Compound	System	Theory	Remark	log10 of the site-normalized net reaction rate in s⁻¹ at 150 °C, with competing channels neglected	log10 of the site-normalized net reaction rate in s⁻¹ at 250 °C, with competing channels neglected	log10 of the site-normalized net reaction rate in s⁻¹ at 350 °C, with competing channels neglected
W(110) (clean surface)	reaction Ru(tmm)(CO)3 → Ru(tmm)(CO)2* + CO* (Ru(tmm)(CO)3 = tricarbonyl(trimethylenemethane)ruthenium) at a full inhibitor layer of butanal (bound by butanal → C4H7O* + ½ H2; 4.0 per nm²), less one molecule per cell,, 1.48 nm² supercell, gas pressure 10 Pa	transition-state theory on optB88-vdW//r²SCAN+rVV10	not checked against measurements; from a constrained structure, not a true saddle; the inhibitors move aside, over an unknown barrier; the rate leaves out the wait in a deeper state, so may be far too fast; the top may be a constrained point on the way into the layer; with estimated vibrations	-7.8	-7.0	-6.4